Simulation summary

## fcc Ar [Fm-3m], +0.8% isotropic strain within the (111) plane
rVV10 results
E(ε) − E(0): 0.069 meV/atom
mean in-plane stress σ∥ (positive = tensile): 0.083 GPa